1. AlGa2P2Sb (space group Cm, No. 8): LDA Hill shear modulus 45.57 GPa, Young's modulus E in the Hill approximation 114.0 GPa, νH 0.250, HV (empirical estimate) 6.880 GPa, polycrystalline longitudinal sound velocity 5.603 km/s
2. MgYPdAg (space group F-43m, No. 216): SevenNet-0 (machine-learned potential) Hill shear modulus 12.95 GPa, Young's modulus E in the Hill approximation 36.66 GPa, νH 0.415, polycrystalline longitudinal sound velocity 3.678 km/s, vt (polycrystal) 1.399 km/s, elastic Debye temperature θD 172.5 K
3. Ta3ZrW2 (space group P4/mmm, No. 123): PET-OMat-S (machine-learned potential) Hill shear modulus 48.06 GPa, Young's modulus E in the Hill approximation 132.0 GPa, second-order elastic constant C11 261.0 GPa, second-order elastic constant C12 144.0 GPa, second-order elastic constant C13 129.4 GPa, second-order elastic constant C33 239.1 GPa
4. In4AlSb2P3 (space group Cm, No. 8): PBEsol Hill shear modulus 28.56 GPa, Young's modulus E in the Hill approximation 73.57 GPa, highest Γ-point phonon frequency of the simulation cell 405.0 cm-1, excess enthalpy over a mechanical mixture of Imm2 In4AlSb5 and Imm2 In4AlP5 31.35 meV atom⁻¹, νH 0.288, HV (empirical estimate) 4.313 GPa